GaSe, sheet, two layers, turned 180°, Se over Ga by DFT (LDA) => E_vac − E_CBM 4.15 eV
WSSe, two-dimensional (2D) nanosheet, 2L, θ = 180°, S atop W by DFT-PBE (remark: doubtful) => E_vac − E_CBM 3.19 eV
zirconium disulfide (ZrS₂), two-dimensional (2D) nanosheet, untwisted bilayer, S over a subsurface S site of the other layer by DFT-HSE06 => E_vac − E_CBM 5.23 eV
SnZnTe2, sheet, two layers, turned 180°, Te over a hollow by r2SCAN+D3(BJ) (remark: doubtful) => E_vac − E_CBM 5.59 eV
WSe2, sheet, two layers, turned 180°, Se over Se by DFT-PBE => E_vac − E_CBM 3.49 eV
SnS2, sheet by DFT-HSE06 => E_vac − E_CBM 4.93 eV
InGaS2, sheet, two layers, parallel, S over a deeper S by r2SCAN+D3(BJ) (remark: doubtful) => E_vac − E_CBM 4.17 eV
PbBi2Te4, sheet, two layers, turned 180°, Te over a deeper Te by DFT (LDA) (remark: doubtful) => E_vac − E_CBM 4.67 eV
platinum disulfide (PtS₂), two-dimensional (2D) nanosheet, two monolayers stacked with a 180° twist, sulfur above sulfur by rev-vdW-DF2 => E_vac − E_CBM 4.78 eV
MoTe2, sheet by vdW-DF-cx => E_vac − E_CBM 3.88 eV
tungsten ditelluride (WTe₂), two-dimensional (2D) nanosheet, two monolayers in the same orientation, tellurium above tellurium by rev-vdW-DF2 => E_vac − E_CBM 3.83 eV
SnSSe, two-dimensional (2D) nanosheet, two monolayers stacked with a 180° twist, selenium above selenium by r2SCAN+D3(BJ) (remark: doubtful) => E_vac − E_CBM 5.56 eV
InS, sheet by PBE+D3(BJ) => E_vac − E_CBM 4.54 eV
cadmium iodide (CdI₂), two-dimensional (2D) nanosheet, untwisted bilayer, I over a subsurface I site of the other layer by DFT-r2SCAN => E_vac − E_CBM 3.78 eV
tungsten disulfide (WS₂), two-dimensional (2D) nanosheet by DFT-HSE06 => E_vac − E_CBM 3.81 eV
titanium disulfide (TiS₂), two-dimensional (2D) nanosheet by vdW-DF2 => E_vac − E_CBM 5.87 eV